Within r2SCAN+rVV10 with HSE06 band edges, Pm-3m SrTiO3(110) on P63mc PbI2(0001) [4H polytype], fit 2 is found to have a VBO (SrTiO3 − PbI2) of -0.335 eV and a CBO (SrTiO3 − PbI2) of 0.802 eV. P4/mmm FePd(001) on Pm-3m LaPd3(100) was studied in r2SCAN+rVV10, where its work per unit area to separate the interface into two free surfaces equals 4.27 J/m^2, its shortest interatomic distance across the interface equals 2.56 Å and its Φ(FePd) − Φ(LaPd3) equals -0.175 eV. P21/c MoO2(10-1)/R-3m Sb2Te2Se(0001) was studied in r2SCAN+rVV10 (remark: this method failed a lab check: work of separation), where its work per unit area to separate the interface into two free surfaces equals 0.307 J/m^2. Within r2SCAN+rVV10 with HSE06 band edges, Fm-3m Ag(110) deposited on Fd-3m Lu2Sn2O7(110) (remark: this method failed a lab check: a barrier's change between two metals on one substrate) is found to have an n-type Schottky barrier height of 1.41 eV and a p-type Schottky barrier height of 3.04 eV.